## SnIn2NiO6 (space group P-6m2), +1.2% biaxial strain in the (0001) plane
DFT-PBEsol results
calculated band gap: 0.00 eV

## ZrHf3O8 (space group P-4m2)
DFT-PBEsol results
calculated smallest direct gap: 3.987 eV

## MgGaAlO4 (space group R3m), at 3 GPa
DFT-PBEsol results
a: 3.131 angstrom
cell parameter along the c axis: 25.16 angstrom
crystal density: 4.315 g/cm3
avg. NN distance rNN: 1.918 angstrom
smallest first-neighbour distance of aluminum: 2.017 angstrom
longest Al–X distance (X = first-shell neighbor): 2.024 angstrom

## Tl3ClBr2 (space group P-6m2)
DFT-PBEsol results
remark: without LO-TO splitting
highest optical phonon frequency at Γ: 144 cm-1

## GaInAsSb (space group Pmm2)
DFT-PBEsol results
cell volume per atom: 28.4 Å³/atom

## NaSn2As2 (space group R-3m), +1% biaxial strain in the (0001) plane
r2SCAN+D3(BJ) results
D(E) averaged from about 0.2 eV below to about 0.2 eV above EF: 0.311 states/eV per atom

## GaInS3 (space group Cm)
PET-MAD-S 1.6 (machine-learned potential) results
remark: doubtful: it relaxed to a cell whose proportions differ from the given one's by over 8%
cell volume per atom: 21.8 Å³/atom

## LiCrS2 (space group P-3m1)
DFT (LDA) results
net spin moment: 0.75 μB/atom

## SnTiS4 (space group Imma)
PET-OMAD-S (machine-learned potential) results
cell volume per atom: 21.1 Å³/atom

## ordered Hf0.5Ti0.5N (space group C2/m)
DFT-r2SCAN results
formation enthalpy: -1.98 eV atom⁻¹

## ordered GaAs0.8Sb0.2 (space group Cm), +3% uniaxial strain along [010]
r2SCAN+D3(BJ) results
calculated band gap: 0.59 eV

## TiZrBa2O6 (space group P4/mmm), -2.4% biaxial strain in the (001) plane
DFT-PBEsol results
strain along the (001) plane normal: 1.554 %